DFT results

Task: estimate the r2SCAN meta-GGA result for Cd3ZnS4 (R3m).
Answer: lowest optical phonon at the zone centre (negative if imaginary) 33.83 cm⁻¹, mean electronic relative permittivity 5.510 and long-wavelength refractive index (mean over directions) 2.347

Task: estimate the optB88-vdW result for Cs₂CaH₂F₂ (I4/mmm, No. 139) (P = 2 GPa).
Answer: lowest optical phonon at the zone centre (negative if imaginary) 60.02 cm⁻¹